Simulation summary

Compound  Symmetry  System  Method  Remark  Result
isolated neutral V–La diatomic system  -  lowest electronic state found, head-on collision, by centre-of-mass energy  scalar-relativistic Hartree-Fock  not checked against measurements  minimum interatomic separation R<sub>min</sub> in a collision at 3 eV 2.104 Å; minimum interatomic separation R<sub>min</sub> in a collision at 10 eV 1.726 Å; minimum interatomic separation R<sub>min</sub> in a collision at 30 eV 1.424 Å; minimum interatomic separation R<sub>min</sub> in a collision at 100 eV 1.117 Å; minimum interatomic separation R<sub>min</sub> in a collision at 300 eV 0.867 Å; minimum interatomic separation R<sub>min</sub> in a collision at 1000 eV 0.614 Å
β-Si<sub>3</sub>N<sub>4</sub>(0001) functionalized with NH<sub>2</sub> at 6.0/nm² and NH at 6.0/nm²  -  loss peak (mostly the N-H stretch of weakly hydrogen-bonded NH bonded to two Si) in the infrared difference spectrum (after less before, reacting groups only, field normal to the surface, 20 cm-1 line width) of the step N-H* + Hf(OMe)4 → N-Hf(OMe)3* + MeOH, 1.5 nm² cell  r²SCAN+rVV10  not checked against measurements; the product may have lower forms  loss of infrared intensity per cell, expressed as that of a single line of equal height 25 km/mol
TaN (tantalum nitride)  P-6m2, #187  free-standing [2-1-10] nanowire (d = 1.14 nm), 28 atoms per repeat, as Ta14N14  RPBE on rescaled r²SCAN geometries  not checked against measurements  excess energy with respect to bulk at 0 K 0.681 eV atom⁻¹; effective surface energy γ<sub>eff</sub> at 0 K (excess energy per nominal area) 2.84 J m⁻²
H_Se defect in a free-standing 1T-HfSe<sub>2</sub> monolayer  -  -  HSE  a carrier spreads over the cell; such sites, shapes and spins missed their lab check  net magnetic moment from spin at q = 0 1 μ_B; shortest H–Hf bond length, charge state 0 2.31 Å; net atomic charge of H from Bader analysis, charge state 0 -0.67 e
cobalt on the Si sublattice at the Σ11 (113)[1-10] symmetric tilt grain boundary in fluorite CoSi<sub>2</sub>  -  1.07 solute atoms per nm²  r²SCAN  -  smallest distance between an cobalt atom and any silicon atom 2.14 Å; minimum Co–Co separation 2.32 Å; segregation-induced normal expansion of the grain boundary, relative to the undecorated boundary -0.01 Å
bilayer GaSe (parallel, AbbA BccB stacking)  -  sites lettered from the bottom, anions in capitals, doped by two symmetric gates, carriers at 300 K, atoms held fixed  rev-vdW-DF2  not checked against measurements  proportion of carriers residing in layer 1 from the bottom for a total sheet hole density of 3×10¹³ cm⁻² 0.49; proportion of carriers residing in layer 2 from the bottom for a total sheet hole density of 3×10¹³ cm⁻² 0.51; proportion of carriers residing in layer 1 from the bottom for a total sheet hole density of 1×10¹³ cm⁻² 0.49; proportion of carriers residing in layer 2 from the bottom for a total sheet hole density of 1×10¹³ cm⁻² 0.51; proportion of carriers residing in layer 1 from the bottom for a total sheet hole density of 0.3×10¹³ cm⁻² 0.49; proportion of carriers residing in layer 2 from the bottom for a total sheet hole density of 0.3×10¹³ cm⁻² 0.51
pseudomorphic Pt film on Hf(0001)  -  -  rev-vdW-DF2  the same calculation in r2SCAN+rVV10 missed its lab check on wetting  energy change per atom on transferring metal from its unstrained bulk to monolayer 1 (negative when it wets) -1.29 eV; ΔE per atom for adding monolayer 2 from unstrained bulk metal 0.93 eV; ΔE per atom for adding monolayer 3 from unstrained bulk metal 0.44 eV; formation energy of the first monolayer per unit area, from the bulk metal and the bare substrate -2.36 J m⁻²; first-monolayer subsurface energy relative to the surface overlayer, per atom (negative if burial is favoured) 0.21 eV
Si(110) slab with H atoms on the remaining surface sites  -  band of the bend of SiH bonded to three Si (2 modes per cell) at the reacting site before the step SiH2Cl* → SiH* + HCl(g) (at two bonded surface atoms (Ge-SiH2Cl and Ge-H)), 1.3 nm² cell  GGA-PBEsol  -  intensity-weighted mean harmonic frequency 591 cm^-1
the reaction CH2C(C)C* → CHC(C)C* + H* on Ru(10-15)  -  -  rev-vdW-DF2  this method missed its lab check  forward barrier E<sub>a</sub>,fwd, referenced to the adsorbed reactant 1.08 eV
gaseous SiF3Br  -  name: bromotrifluorosilane  ωB97M-V//ωB97X-D3(BJ)  may be wrong, to judge by measurements  vertical ionization potential 12.03 eV
the reaction Ti(C6H6)(NH2)* → Ti(NH2)* + C6H6* on N/Ti-terminated TiN(100)  -  -  RPBE//rev-vdW-DF2  -  forward barrier E<sub>a</sub>,fwd, referenced to the adsorbed reactant 1.77 eV
Ga on Se's site in free-standing monolayer 2H-WSe2  -  -  r²SCAN+rVV10  such values missed their lab check  charge-state transition level (+/0) referenced to the VBM 0.31 eV; charge-state transition level (+/0) under the CBM 1.39 eV; absolute (+1/0) transition level (vacuum level = 0) -5.03 eV; charge-state transition level (0/-) referenced to the VBM 0.92 eV; charge-state transition level (0/-) under the CBM 0.78 eV; absolute (0/-1) transition level (vacuum level = 0) -4.42 eV